Simulation summary

When Mn on Y's site in cubic Y2O3 (Ia-3) (on the Y site with 6 O neighbours at a mean 2.28 Å, net spin 4 μB at charge 0 and 5 μB at charge -1) is calculated with DD-r2SCAN (remark: such values missed their lab check), the vertical emission energy if radiative (electron capture at charge 0) is 1.70 eV and the vertical photoionization energy (electron release from charge -1) is 5.33 eV. When gaseous CrO2(OEt)2 (name: diethoxodioxochromium) is calculated with G0W0@ωB97X-D3(BJ)//ωB97X-D3(BJ) (remark: not checked against measurements), the binding energy of occupied level 1 (counted from the highest, with levels of like energy grouped) is 10.6 eV, the binding energy of occupied level 2 (counted from the highest, with levels of like energy grouped) is 11.3 eV, the binding energy of occupied level 3 (counted from the highest, with levels of like energy grouped) is 11.6 eV, the binding energy of occupied level 4 (counted from the highest, with levels of like energy grouped) is 11.7 eV, the binding energy of occupied level 5 (counted from the highest, with levels of like energy grouped) is 13.3 eV and the binding energy of occupied level 6 (counted from the highest, with levels of like energy grouped) is 13.6 eV. When Hf on Pt's site at the 1/2⟨110⟩ edge dislocation in platinum (Pt) (Fm-3m) (dislocation with b = 1/2⟨110⟩ lying along ⟨112⟩ in the (111) slip plane, defect–image distance 9.6 Å along the line) is calculated with RPBE on PBEsol geometries (remark: the same calculation in r2SCAN missed its lab check in other metals), the binding energy to the dislocation (positive if they attract) is 0.34 eV. We ran r2SCAN-D4//ωB97X-D3(BJ) on the gas-phase ion-pair formation e⁻ + MnCp(C2H4)(CO)2 → MnCp(CO)2⁻ + C2H4⁺ + e⁻ (remark: not checked against measurements; the double hybrid and the other functionals disagree) and found that its thermochemical threshold energy at 0 K is 10.03 eV. We ran DFT-HSE06 on Ge_C-Be_C in cubic diamond (carbon) (most stable geometry for each charge state) (remark: the pair may not be bound) and found that its change in formation energy at a hydrostatic volume change of -1.5% (charge -2, Fermi level at the valence band top) is 632 meV, its change in formation energy at a hydrostatic volume change of +1.5% (charge -2, Fermi level at the valence band top) is -623 meV, its change in formation energy at -2% biaxial strain in the (001) plane in the most favourable orientation (charge -2, Fermi level at the valence band top) is 1195 meV, its change in formation energy at +2% biaxial strain in the (001) plane in the most favourable orientation (charge -2, Fermi level at the valence band top) is -1966 meV, its change in formation energy at -1% strain under uniaxial stress along [110] in the most favourable orientation (charge -2, Fermi level at the valence band top) is 249 meV and its change in formation energy at +1% strain under uniaxial stress along [110] in the most favourable orientation (charge -2, Fermi level at the valence band top) is -502 meV. When the band of the wag of CH2 bonded to two C (mixed with the wag of CH2 bonded to C and N; 2 modes per cell) at the reacting site after the step O-H* + SiMe3(NC4H8) → O-SiMe2(NC4H8)* + CH4 on SiO2 (amorphous, surface OH: 4.1 nm⁻²) (cell covering 1.5 square nanometres) is calculated with r2SCAN+rVV10 (remark: not checked against measurements; one small patch, and a learned potential made the glass; the product may have lower forms), the infrared intensity (per cell, field normal to the surface) is 1.3 km/mol. When Sc_Hf-C_O in o-hafnium oxide (Pca21) (charge 0, spin 1/2, on the O site with 3 Hf at a mean 2.10 Å, about C1 symmetry, nucleus: Sc with 6 O at 2.05 to 2.31 Å and 1 C at 2.21 Å, part of the defect, 2.21 Å from the atom with the most spin) is calculated with DFT-HSE06 (remark: transition-metal guests' couplings missed their lab check; this charge is never the stable one; the electron may be partly the host's own), the isotropic ⁴⁵Sc hyperfine coupling a is 0.65 MHz and the axial ⁴⁵Sc hyperfine coupling b (A∥ = a + 2b) is 4.58 MHz. We ran HSE06 on r2SCAN geometries on a Zn atom (bonded to 6 O; 2.87 Å from the defect) at interstitial H (charge +1; as a hydroxyl; nearest metals Ga at 2.5 Å, In at 2.5 Å, Ga at 2.8 Å, Zn at 2.9 Å and In at 2.9 Å) in In-Ga-Zn oxide (amorphous, 2:1:3 metal atomic ratio) (remark: such values missed their lab check; a learned potential made the glass) and found that its quadrupole coupling C_Q of ⁶⁷Zn is -13.0 MHz.